At the r2SCAN with HSE06 band edges level, the B$_{\mathrm{N}}$ defect in wurtzite aluminium nitride (best-case growth conditions for incorporation, μ_B = -0.09 eV and μ_N = -3.26 eV with the elemental standard states as zero) (remark: an unsure finite-size correction; not checked against measurements) shows a formation energy at the VBM for charge state +4 of -1.78 eV and a formation energy at the VBM for charge state +3 of -0.61 eV.
According to r2SCAN+rVV10 with HSE06 band edges, the Li$_{\mathrm{i}}$ defect in zinc-blende indium monoarsenide (under the most favourable growth conditions for the dopant, Δμ_Li = -0.92 eV relative to the elemental phase) (remark: a lower state may be missing; not checked against measurements) has a formation energy at the VBM for charge state +1 of -0.50 eV and a defect formation energy at mid-gap of -0.29 eV.
According to r2SCAN with HSE06 band edges, Re on Si's site in α-quartz SiO2 [P3221] (in the growth that favours it most, with chemical potentials relative to the elements of 0 eV for Re and -4.13 eV for Si) (remark: an unsure finite-size correction; not checked against measurements) has a formation energy at the VBM for charge state +3 of -1.87 eV, a formation energy at the VBM for charge state +2 of -1.90 eV and a formation energy at the VBM for charge state -3 of 23.71 eV.
At the r2SCAN+rVV10 with HSE06 band edges level, the N$_{\mathrm{Se}}$ defect in monoclinic arsenic(III) selenide [P2$_1$/c, No. 14] (4e site, 2 × As at avg. 2.41 Å, most favorable growth limit for this defect, Δμ(N) = -1.03 eV, Δμ(Se) = -0.23 eV vs. the elements) (remark: not checked against measurements) shows a formation energy at the VBM for charge state +1 of 2.54 eV, a formation energy at the VBM for charge state -1 of 3.43 eV and a defect formation energy at mid-gap of 2.43 eV.
At the r2SCAN with HSE06 band edges level, the Zn$_{\mathrm{i}}$ defect in c-boron nitride (under the most favourable growth conditions for the dopant, Δμ_Zn = 0 eV relative to the elemental phase) (remark: a lower state may be missing; the guest may have taken a host atom's site; not checked against measurements) shows a formation energy at the VBM for charge state 0 of 15.10 eV.
At the r2SCAN with HSE06 band edges level, the Al$_{\mathrm{i}}$ defect in α-trisilicon tetranitride (under the most favourable growth conditions for the dopant, Δμ_Al = -1.03 eV relative to the elemental phase) (remark: a lower state may be missing; the guest may have taken a host atom's site; not checked against measurements) shows a formation energy at the VBM for charge state +1 of 1.86 eV, a formation energy at the VBM for charge state 0 of 5.24 eV, a formation energy at the VBM for charge state -1 of 9.35 eV and a defect formation energy at mid-gap of 4.92 eV.
According to DFT-HSE06, the Sb$_{\mathrm{Zn}}$ defect in zinc telluride [F$\bar{4}$3m, No. 216] (atoms exchanged with reservoirs of the pure elements) (remark: not checked against measurements) has a formation energy at the VBM for charge state -2 of 7.17 eV.
At the r2SCAN with HSE06 band edges + a hydrogenic model with r2SCAN's band mass level, the P$_{\mathrm{Ge}}$ defect in tetragonal germanium oxide (for atomic reservoirs at Δμ(P) = 0 eV and Δμ(Ge) = 0 eV, zero being the pure element) (remark: not checked against measurements) shows a formation energy at the VBM for charge state 0 of 1.53 eV.
At the r2SCAN with HSE06 band edges level, the Nb$_{\mathrm{C}}$ defect in beta-carborundum (best-case growth conditions for incorporation, μ_Nb = -1.08 eV and μ_C = -0.33 eV with the elemental standard states as zero) (remark: not converged with the cell's size; not checked against measurements) shows a formation energy at the VBM for charge state +2 of 6.37 eV, a formation energy at the VBM for charge state +1 of 7.23 eV, a formation energy at the VBM for charge state -1 of 12.10 eV and a defect formation energy at mid-gap of 8.34 eV.
According to r2SCAN+rVV10 with HSE06 band edges, the Gd$_{\mathrm{Mo}}$ defect in molybdenite (molybdenum(IV) sulfide) [P6$_3$/mmc, No. 194] (best-case growth conditions for incorporation, μ_Gd = -6.14 eV and μ_Mo = -2.97 eV with the elemental standard states as zero) (remark: not converged with the cell's size; the guest's 4f shell is frozen; not checked against measurements) has a formation energy at the VBM for charge state -1 of 4.45 eV and a defect formation energy at mid-gap of 3.71 eV.
According to r2SCAN with HSE06 band edges, Y on Ga's site in β-Ga2O3 [C2/m] (on the 4i site with 6 O neighbours at a mean 2.00 Å, in the growth that favours it most, with chemical potentials relative to the elements of -5.07 eV for Y and -0.17 eV for Ga) (remark: not checked against measurements) has a formation energy at the VBM for charge state 0 of 1.39 eV and a defect formation energy at mid-gap of 1.39 eV.
At the r2SCAN with HSE06 band edges level, the Al$_{\mathrm{Dy}}$ defect in cubic dysprosium(III) oxide (Wyckoff 8a site with 6 O neighbours, mean distance 2.28 Å, under the most favourable growth conditions, Δμ_Al = -6.92 eV and Δμ_Dy = -7.83 eV relative to the elemental phases) (remark: the defect may not keep this charge in a larger cell; the guest's 4f shell is frozen; not checked against measurements) shows a formation energy at the VBM for charge state -1 of 7.43 eV.
At the r2SCAN with HSE06 band edges level, the Ni$_{\mathrm{Zr}}$ defect in zirconium oxide [Pca2$_1$, No. 29] (best-case growth conditions for incorporation, μ_Ni = -1.31 eV and μ_Zr = -8.99 eV with the elemental standard states as zero) (remark: an unsure finite-size correction; not checked against measurements) shows a formation energy at the VBM for charge state -4 of 15.85 eV.
At the r2SCAN with HSE06 band edges level, the W$_{\mathrm{Ge}}$ defect in GeSi$_3$ [P$\bar{4}$m2, No. 115] (alloy with ordered site occupancies, growth conditions best suited to forming the defect, μ_W − μ_W(elemental) = -0.93 eV, μ_Ge − μ_Ge(elemental) = 0 eV) (remark: not checked against measurements) shows a formation energy at the VBM for charge state 0 of 4.43 eV, a formation energy at the VBM for charge state -1 of 5.31 eV and a defect formation energy at mid-gap of 4.43 eV.
According to DFT-HSE06, Ni on Al's site in YAl3N4 [Cm] (an ordered alloy, on the 2a site with 4 N neighbours at a mean 1.96 Å, with the pure elements as reservoirs) (remark: a hybrid suits this metal reservoir poorly; not checked against measurements) has a formation energy at the VBM for charge state -2 of 8.11 eV.
According to r2SCAN with HSE06 band edges + a hydrogenic model with r2SCAN's band mass, the Li$_{\mathrm{Ga}}$ defect in zinc-blende gallium monoarsenide (best-case growth conditions for incorporation, μ_Li = -1.15 eV and μ_Ga = -0.89 eV with the elemental standard states as zero) (remark: not checked against measurements) has a formation energy at the VBM for charge state 0 of 2.22 eV and a formation energy at the VBM for charge state -1 of 2.25 eV.